Simulation summary

Task: estimate the r2SCAN+U+rVV10 result for MnCaCl6 [C2].
Answer: Weiss constant θ 6.8 K

Task: estimate the r2SCAN+U result for LiAlVF6 [P-31c].
Answer: Weiss constant θ -3.8 K

Task: estimate the r2SCAN+U result for SrVAs2O8 [C2/m].
Answer: Weiss constant θ -12 K

Q: What does r2SCAN+U give for NaZnCrCl6 [P-31c]?
A: The Weiss constant θ is -1.5 K.